When a Zn atom (neighbours O at 1.96, 1.99 and 2.36 Å; nearest metal Zn at 2.86 Å; 1.81 Å from the defect) with the most spin in its sphere at an O vacancy (charge +1; the missing O was bonded to 2 Ga and 2 Zn; nearest metals Zn at 1.8 Å, Zn at 1.8 Å, Ga at 2.1 Å, Ga at 2.4 Å and Ga at 3.5 Å) in gallium zinc oxide (amorphous, 2 Ga per 1 Zn) is calculated with HSE06 on r2SCAN geometries (remark: not checked against measurements; a learned potential made the glass; the isotropic part lacks core polarization; this form is never the stable one in HSE06), the isotropic ⁶⁷Zn hyperfine coupling is 480 MHz, the principal ⁶⁷Zn hyperfine value (smallest in size) is 469 MHz, the principal ⁶⁷Zn hyperfine value (middle in size) is 472 MHz and the principal ⁶⁷Zn hyperfine value (largest in size) is 499 MHz.